Simulation summary

At the PBEsol level, a (111)-oriented surface of tetragonal LaZn2Ga4 intermetallic (space group P-4m2, #115) shows a work function of 3.99 eV.